Simulation summary

non-crystalline In–Ga–Zn oxide with [In]:[Ga]:[Zn] = 3:1:2, 36 In atoms, pristine, quenched model 4 by r2SCAN meta-GGA (remark: not checked against measurements; a learned potential made the glass) -> initial-state ΔBE(In 1s), avg. of the 16 atoms bonded to 5 O vs. avg. of all In 0.14 eV, initial-state ΔBE(In 1s), avg. of the 19 atoms bonded to 6 O vs. avg. of all In -0.14 eV
amorphous In-Ga-Zn oxide (In:Ga:Zn = 5:1:3), 40 In atoms, defect-free, quenched sample 4 by r2SCAN meta-GGA (remark: not checked against measurements; a learned potential made the glass) -> initial-state ΔBE(In 1s), avg. of the 18 atoms bonded to 5 O vs. avg. of all In 0.10 eV, initial-state ΔBE(In 1s), avg. of the 22 atoms bonded to 6 O vs. avg. of all In -0.08 eV
underdense amorphous InGaZnO4 of density 5.24 g/cm³, 24 In atoms, pristine, quenched model 5 by r2SCAN meta-GGA (remark: not checked against measurements; a learned potential made the glass) -> initial-state ΔBE(In 1s), avg. of the 17 atoms bonded to 5 O vs. avg. of all In 0.00 eV, initial-state ΔBE(In 1s), avg. of the 6 atoms bonded to 6 O vs. avg. of all In -0.06 eV
non-crystalline In2O3, 72 In atoms, pristine, quenched model 4 by r2SCAN meta-GGA (remark: not checked against measurements; a learned potential made the glass) -> initial-state ΔBE(In 1s), avg. of the 30 atoms bonded to 5 O vs. avg. of all In 0.11 eV, initial-state ΔBE(In 1s), avg. of the 40 atoms bonded to 6 O vs. avg. of all In -0.08 eV
amorphous In-Zn oxide (In:Zn = 1:5), 12 In atoms, defect-free, quenched sample 2 by r2SCAN meta-GGA (remark: not checked against measurements; a learned potential made the glass) -> initial-state ΔBE(In 1s), avg. of the 8 atoms bonded to 5 O vs. avg. of all In 0.16 eV, initial-state ΔBE(In 1s), avg. of the 4 atoms bonded to 6 O vs. avg. of all In -0.32 eV
non-crystalline In–Ga–Zn oxide with [In]:[Ga]:[Zn] = 1:3:2, 12 In atoms, pristine, quenched model 5 by r2SCAN meta-GGA (remark: not checked against measurements; a learned potential made the glass) -> initial-state ΔBE(In 1s), avg. of the 7 atoms bonded to 5 O vs. avg. of all In 0.01 eV, initial-state ΔBE(In 1s), avg. of the 5 atoms bonded to 6 O vs. avg. of all In -0.01 eV
a-In-Ga-O (cation ratio In:Ga = 1:2), 24 In atoms, pristine, quenched model 1 by r2SCAN meta-GGA (remark: not checked against measurements; a learned potential made the glass) -> initial-state ΔBE(In 1s), avg. of the 10 atoms bonded to 5 O vs. avg. of all In 0.03 eV, initial-state ΔBE(In 1s), avg. of the 11 atoms bonded to 6 O vs. avg. of all In -0.09 eV
non-crystalline In–Ga–Zn oxide with [In]:[Ga]:[Zn] = 4:1:1, 48 In atoms, pristine, quenched model 2 by r2SCAN meta-GGA (remark: not checked against measurements; a learned potential made the glass) -> initial-state ΔBE(In 1s), avg. of the 24 atoms bonded to 5 O vs. avg. of all In 0.12 eV, initial-state ΔBE(In 1s), avg. of the 23 atoms bonded to 6 O vs. avg. of all In -0.11 eV